DFT results

| Compound | Case | Functional | Remark | Change in electron barrier height at the top interface relative to the stoichiometric interface [eV] |
|---|---|---|---|---|
| short-circuited thin-film capacitor of (001)-oriented P4mm BaTiO3 contacted by the SrO planes of two SrRuO3(001) electrodes | 17 cation planes thick, ending in TiO2, cubic perovskite SrRuO3 strained to fit the film, abrupt single-domain model, with Zr in place of all the outermost cations at its top interface, polarized toward the top interface | r2SCAN+rVV10 | not checked against measurements | 0.29 |
| a shorted capacitor of wurtzite Al0.67Sc0.33N (0001) between Pt(111) electrodes | 8 cation planes thick, ordered alloy with zigzag chains of the rarer cation, fcc Pt strained to fit the film, abrupt single-domain model, with 1/3 N removed and 1/3 O added for each outermost cation at its top interface, polarized toward the top interface | RPBE on r2SCAN+rVV10 geometries | not checked against measurements | -0.69 |